Computed values

Task: estimate the HSE06 result for the complex formed by a vacancy on the Ga sublattice and N replacing O (V_Ga–N_O) in beta-Ga2O3 (charge +3, spin 1/2, on the Ga site with 4 O at a mean 1.84 Å and the O site with 3 Ga at a mean 1.91 Å, about Cs symmetry, nucleus: N with 3 O at 1.32 to 1.33 Å, part of the defect and with the most spin).
Answer: principal component of A(¹⁴N) with the smallest absolute value 91.8 MHz, intermediate-magnitude principal value of the ¹⁴N hyperfine tensor 92.5 MHz, A(¹⁴N) principal value (largest in magnitude) 186 MHz and core polarisation term of the ¹⁴N isotropic HFCC -28.9 MHz

Task: estimate the r2SCAN+rVV10 + transition-state theory with a kT/h prefactor result for intact Zn–O bond near the amorphous HfO2/amorphous InGaZnO4 interface (0.4 Å into the amorphous HfO2 from interface 1, total charge 0, reaction: Zn-O + H2 → Zn-H + H-O) (remark: one path at one site in one model; the products have a lower arrangement; not checked against measurements).
Answer: common logarithm of the zero-point-corrected back-reaction rate in s⁻¹ at 125 °C 10.1 and common logarithm of the zero-point-corrected back-reaction rate in s⁻¹ at 400 °C 11.5

Q: What does ωB97M-V//r2SCAN+rVV10 give for the reaction O-H* + Mo(cht)(CO)3 → O-Mo(CO)3(cht·H)* (Mo(cht)(CO)3 = tricarbonyl(cycloheptatriene)molybdenum) on model SiOCH: methylated a-SiO2, 2.8 Si-CH3 nm⁻², 1.4 OH nm⁻² (A = 1.45 nm² per cell) (remark: not checked against measurements; a structure isn't fully relaxed; one patch of a glass that a learned potential made; the slab may have a lower form)?
A: The reaction energy before product desorption, relative to the separated reactants is -0.79 eV.

Q: What does DD-RSH-CAM + a hydrogenic model with r2SCAN's band mass give for Na replacing Sn (Na_Sn) in α-OSn (remark: an unsure finite-size correction; the host's gap may be too wide; this method missed its lab check)?
A: The (0/−1) thermodynamic transition level above the valence band edge is 0.11 eV and the (0/−1) thermodynamic transition level below the conduction band edge is 0.39 eV.

Task: estimate the LAK on r2SCAN geometries result for an O atom (bonded to 1 In, 1 Ga and 1 Zn; 3.64 Å from the defect) at an O vacancy (charge 0; the missing O was bonded to 1 Ga and 2 Zn; nearest metals Zn at 1.6 Å, Ga at 1.6 Å, Zn at 2.2 Å, Zn at 2.6 Å and Ga at 3.3 Å) in amorphous In-Ga-Zn oxide (In:Ga:Zn = 1:3:6) (remark: such values missed their lab check; a learned potential made the glass).
Answer: ¹⁷O QCC (C_Q) 4.69 MHz

Q: What does r2SCAN+rVV10 give for monoclinic P21/c ZrO2 with 6.25% cation-site Mn doping and 3.12% of O sites vacant for charge compensation (fully relaxed, single Zr30Mn2O62 SQS)?
A: The average clamped static dielectric constant is 19.3, the lowest principal clamped static permittivity ε^S is 16.2, the intermediate principal static dielectric constant at constant strain is 20.2 and the largest principal low-frequency dielectric constant, clamped (fixed strain) is 21.4.

Q: What does r2SCAN+rVV10 give for ZrO2:Mg (Pca2₁, 3.12% cation-site substitution, 1.56% of O sites vacant for charge balance) ((111) film, 0% biaxial strain, Zr31MgO63 SQS cell, homogeneous polarization switching via Pbcm with O crossing the cation planes) (remark: this method missed its lab check; real films switch at far lower fields)?
A: The forward intrinsic coercive field (maximum-slope estimate from the switching path) is 14.1 MV/cm and the E_c,int from the path's maximum slope, backward direction is 13.6 MV/cm.

Task: estimate the ωB97M-V//PBE0-D3(BJ) result for the gas-phase reaction AsH2(OSiMe3) → AsH + SiMe3(OH) (remark: not checked against measurements; the products need a change of spin).
Answer: single-step enthalpy barrier at 298 K 215.6 kJ mol⁻¹, ΔG‡ (298 K, 1 bar), one step 216 kJ mol⁻¹, ΔG‡ (500 K, 1 bar), one step 216 kJ mol⁻¹ and ΔG‡ (700 K, 1 bar), one step 216 kJ mol⁻¹

Task: estimate the r2SCAN result for Sn on Ga's site with added H near the interface of amorphous Al2O3 on amorphous InGa3Zn2O8 (0.7 Å into the amorphous InGa3Zn2O8 from interface 1) (remark: one site in one model; an unsure charge correction; not checked against measurements).
Answer: binding energy with respect to atomic H (positive = exothermic binding) at E_F = E_V of amorphous InGa3Zn2O8 4.65 eV and energy gain on capture of a free H atom (positive if bound), Fermi level at the centre of the a-InGa3Zn2O8 gap 3.79 eV

Task: estimate the RPBE on rescaled r2SCAN geometries result for O at a vacancy trap on the Al sublattice of AlTi [P4/mmm] (O coordinated by 1 Al and 4 Ti, one Ti displaced from its lattice site onto the Al sublattice) (remark: not checked against measurements; run without spin, though r2SCAN would give the crystal moments).
Answer: interstitial O–vacancy binding energy without zero-point correction (positive = attractive) 1.39 eV and O–vacancy binding energy (relative to interstitial O, positive for attraction, with r2SCAN ZPE correction) 1.40 eV

Task: estimate the LAK ΔSCF on r2SCAN geometries result for an In atom (neighbours O at 2.05, 2.06, 2.28, 2.34 and 2.55 Å; H at 1.88 Å; nearest metal In at 3.19 Å; 1.8 Å from the defect) at an O vacancy holding two H (charge +2; as one H on metal and a hydroxyl; the missing O was bonded to 3 In; nearest metals In at 1.8 Å, In at 2.2 Å, In at 2.3 Å, In at 3.7 Å and In at 3.7 Å) in amorphous In-Ga oxide (In:Ga = 3:1) (remark: not checked against measurements; a learned potential made the glass; without the cell's charged background, about 0.2 eV higher per unit of positive charge).
Answer: In 3d chemical shift in binding energy, referenced to the average of all In sites in the defect-free film 0.50 eV

Q: What does ωB97M-V//ωB97X-D3(BJ) give for the gas-phase dissociative electron attachment e⁻ + WO2(NEtMe)2 → WO(NEtMe)2 + O⁻ (remark: not checked against measurements)?
A: The thermochemical threshold at 0 K is 5.57 eV.

Q: What does HSE06-D3(BJ)//r2SCAN+rVV10 give for the reaction N-H* + MoO2Cl2 → N-MoO2Cl* + HCl on (3 NH2 + 1 NH3) per 4 top Al atoms on AlN(0001) (A = 1.00 nm² per cell) (remark: not checked against measurements; other bonds change too; the polar slab has an unscreened field)?
A: The E(separated products) − E(separated reactants) is -0.52 eV.

Q: What does HSE06 + transition-state theory with r2SCAN prefactors give for a V_O+2H complex in a-InGaZnO (In:Ga:Zn = 10:1:1) (per-site values, averaged) (remark: a learned potential made the glass; not checked against measurements; in r2SCAN it would probably ionise first at some sites)?
A: The log₁₀ Γ (Γ in s⁻¹), minimum-barrier H hop between metal sites, charge 0, T = 100 °C is -0.2, the log₁₀ Γ (Γ in s⁻¹), minimum-barrier H hop between metal sites, charge 0, T = 250 °C is 3.6 and the log₁₀ Γ (Γ in s⁻¹), minimum-barrier H hop between metal sites, charge 0, T = 400 °C is 5.6.

Task: estimate the r2SCAN on HSE06 geometries result for the complex formed by a vacancy on the N sublattice and Fe replacing Ga (V_N–Fe_Ga) in hexagonal GaN (charge 0, spin 2, about Cs symmetry, nucleus: Ga with 4 N at 1.95 Å, 3.22 Å from the atom with the most spin).
Answer: ⁶⁹Ga nuclear quadrupole coupling eQV_zz/h -3.40 MHz and site spin magnetisation (Voronoi-cell integration) 0.009 electrons

Task: estimate the r2SCAN on HSE06 geometries result for a Zn-on-Ga antisite (Zn_Ga) in GaInO4Zn [P2/m] (Ga and Zn ordered in rows, charge +1, spin 1, about Cs symmetry, nucleus: Zn with 5 O at 1.93 to 2.18 Å, part of the defect, 2.07 Å from the atom with the most spin) (remark: a mean over unlike nuclei or directions; the isotropic part lacks core polarization).
Answer: a_iso(⁶⁷Zn) -29.4 MHz and axial component (A∥ − A_iso)/2 of the ⁶⁷Zn hyperfine tensor 3.21 MHz

Task: estimate the r2SCAN+rVV10 result for surface-fluorinated MgO(111) with an initial bridging F density of 13.1 nm⁻² and 2 additional F in place of each of 6.6 O per nm² (surface area of 0.92 nm² per cell) (remark: a rebuilt layer, which a real surface needn't reach).
Answer: mean q_Bader(Mg) before modification, lifted surface Mg bonded to 2 added F atoms 1.76 e, average Bader charge after modification on lifted surface Mg bonded to 2 added F 1.79 e, mean length of the intact back bonds to F before the modification (lifted surface Mg bonded to 2 F of the added atoms) 1.964 Å and mean length of the intact back bonds to F after the modification (lifted surface Mg bonded to 2 F of the added atoms) 2.018 Å

Q: What does PBEsol give for a free-standing wire, 0.93 nm across and running along [10-10], of Co [P6_3/mmc] (longitudinal transport at 300 K, 28 atoms per period) (remark: not checked against measurements)?
A: The ballistic conductance at E − E_F = -0.2 eV is 7.04 G₀, the ballistic conductance at E − E_F = -0.1 eV is 7.37 G₀, the ballistic conductance at E − E_F = +0.1 eV is 7.68 G₀ and the ballistic conductance at E − E_F = +0.2 eV is 7.68 G₀.

Q: What does r2SCAN+rVV10//rev-vdW-DF2 give for SiCl2F2* → SiClF2* + Cl* on the Si-terminated TaSi2(10-12) surface (remark: the same calculation in rev-vdW-DF2 missed its lab check)?
A: The transition-state energy relative to the adsorbed reactant is 0.71 eV and the TS energy vs. gas-phase reactant is 0.36 eV.

Task: estimate the scalar-relativistic r2SCAN result for an isolated pair of neutral O and Pb atoms (lowest electronic state found, relative to the separate atoms) (remark: not checked against measurements).
Answer: interaction energy ΔE_int at 0.5 Å 1041.6 eV, interaction energy ΔE_int at 0.6 Å 582.1 eV, interaction energy ΔE_int at 0.7 Å 339.1 eV and interaction energy ΔE_int at 0.8 Å 204.5 eV

Task: estimate the ωB97M-V//ωB97X-D3(BJ) result for the gas-phase dissociative electron attachment e⁻ + AsO2(OH) → AsO(OH)⁻ + O (remark: not checked against measurements).
Answer: thermochemical threshold at 0 K 1.81 eV

Task: estimate the r2SCAN+rVV10 on rescaled rev-vdW-DF2 geometries result for substitutional Ru at the Ir site 0.8 Å below the Si-terminated IrSi(011) surface (lattice constants ordered b < a < c) (remark: the same calculation in rev-vdW-DF2 missed its lab check on pure metals).
Answer: Ru-for-Ir substitution energy vs. solid ruthenium and iridium 0.51 eV and energy of the impurity at this site relative to the same kind of site 3.5 Å deep (negative means more stable here) 0.13 eV

Q: What does LAK + Boltzmann transport with a constant mean free path give for ZrCuSiP [P4/nmm] (r2SCAN structure) (remark: the same calculation in r2SCAN missed its lab check; so anisotropic that a polycrystal's value can lie far from the mean)?
A: The single-band carrier concentration at 295 K from the absolute value of the mean R_H is 0.753 ×10²² cm⁻³ and the Hall-effect mobility at 295 K per nm of carrier mean free path is 2.58 cm²/Vs.

Q: What does rev-vdW-DF2 give for ZrCl4 on clean CoSi2(111) with a Si-Co-Si trilayer termination (coverage 0.91 per nm², reacted: split into ZrCl3 (on Co and Si) and Cl (on Co and Si), 1 Zr-Cl bond opened) (remark: not checked against measurements; other products may be lower)?
A: The reactive adsorption energy relative to the gas-phase molecule (negative = exothermic) is -1.37 eV.

Q: What does optB88-vdW//r2SCAN+rVV10 give for the reaction Hf(NO3)4 → Hf(NO3)3* + NO3* on native copper oxide modeled as Cu2O(100) with 5.6 bridging OH nm⁻² (A = 1.43 nm² per cell) (remark: r2SCAN+rVV10 missed its lab check on barriers)?
A: The activation energy from the adsorbed state is 1.34 eV and the transition-state energy referenced to the reactants at infinite separation is -0.38 eV.

Q: What does HSE06 on r2SCAN geometries give for a Ga atom (bonded to 4 O at 1.83 to 1.91 Å) (the higher in coupling of 2 such) in gallium zinc oxide (amorphous, 2 Ga per 1 Zn) (melt-quench model no. 2, without defects) (remark: such values missed their lab check; a learned potential made the glass)?
A: The ⁷¹Ga NMR quadrupolar coupling parameter C_Q is -15.0 MHz.

Task: estimate the r2SCAN on HSE06 geometries result for the complex formed by a H interstitial defect and C replacing O (H_i–C_O) in sapphire (Al2O3) (charge 0, spin 1/2, about C1 symmetry, nucleus: O with 4 Al at 1.87 to 1.99 Å, 2.7 Å from the atom with the most spin).
Answer: oxygen-17 quadrupole coupling constant (QCC) 2.18 MHz and site spin magnetisation (Voronoi-cell integration) 0.039 electrons

Task: estimate the r2SCAN + transition-state theory with r2SCAN vibrations result for Os on Al's site paired with one Al vacancy in OsAl [Pm-3m] (remark: this method missed its lab check on diffusion in compounds; its lowest form is Os vacancy plus 2 × Os on Al's site; a lower path may exist; uses lower magnetic states in which it wasn't relaxed).
Answer: lg D of the migrating defect, D in cm² s⁻¹, 300 °C -30.5

Task: estimate the PBE0-D3(BJ)//ωB97X-D3(BJ) result for the gas-phase dissociation CF2ICF2I → CF2ICFI + F (parent molecule: tetrafluoro-1,2-diiodoethane) (remark: not checked against measurements).
Answer: dissociation energy at 0 K 4.62 eV

Task: estimate the r2SCAN result for an isolated 0.67 nm thick (112) slab of AsTa [I4_1md] (asymmetric slab of 6 atomic layers, Ta-terminated top surface) (remark: this method missed its lab check on elements' work functions; magnetic here, unlike the bulk, perhaps spuriously).
Answer: (Φ_top + Φ_bottom)/2 4.35 eV

Task: estimate the r2SCAN+rVV10 result for a free-standing (001) film of 6 cation layers cut from polar orthorhombic (Pca21) ZrO2 (polar axis c, 1×2 cell, with 1 × (OH⁻ added on the positive face and H⁺ added on the negative face) per 53 Å² cell) (remark: the same calculation in HSE06 missed its lab check; sensitive to the arrangement of H; the k-mesh can miss a band edge).
Answer: ionisation potential from the bulk valence band maximum at the positively polarised face 8.23 eV and bulk-referenced ionization potential of the negatively polarized surface 7.01 eV

Q: What does scalar-relativistic CCSD(T) give for an isolated Cl⁰–Os⁰ atom pair (lowest state found, classical two-body scattering using the repulsive portion of V(R), COM collision energy) (remark: not checked against measurements)?
A: The momentum-transfer cross section at 100 eV is 4.05 Å² and the momentum-transfer cross section at 300 eV is 2.58 Å².